Simulation summary

compound & space group & system & functional & remark & specific surface energy [J m⁻²] \\
\hline
rock-salt yttrium monosulphide(001) slab & Fm-3m & 21.8 Å film & DFT-PBEsol & - & 0.70 \\
MgGeP$_{2}$ (magnesium germanium diphosphide) & Pna2$_{1}$ & (010)-oriented surface, 8.2 Å film & DFT-PBE & - & 0.58 \\
CaCuP(11-20) slab & P6$_{3}$/mmc & 8.0 Å film & DFT-r2SCAN & - & 1.19 \\
TiGeSi & C2/c & (001) surface, 8.7 Å film & DFT-PBE & - & 1.67 \\
AgInTe$_{2}$ (silver indium ditelluride) & R3m & (11-20)-oriented surface, 6.9 Å film & PW91 & doubtful: it includes the strain energy of another functional's geometry & 0.20 \\
tetragonal perovskite strontium hafnium oxide(100) slab & - & 11.6 Å film & PET-OMAD-S (machine-learned potential) & - & 1.25 \\
N$_{5}$Sc$_{4}$Y(100) slab & C2/m & 4.7 Å film & DFT-PBE & - & 3.03 \\
Nb2Cr2CN & P21/m & (010) surface, 9.1 Å film & PET-OMat-S (machine-learned potential) & - & 2.66 \\
AlB$_{2}$ (aluminium diboride) & P6/mmm & (11-20)-oriented surface, 12.0 Å film & DFT-PBEsol & - & 2.31 \\
Na4ZnCdS4 & I222 & (001) surface, 10.9 Å film & DFT-PBEsol & - & 0.32 \\
tetragonal rutile tin(IV) oxide(100) slab & - & 11.9 Å film & DFT-PBE & doubtful: it includes the strain energy of another functional's geometry & 1.04 \\
PtCuAl3 & P3m1 & (11-20) surface, 4.2 Å film & DFT-PBE & - & 1.21 \\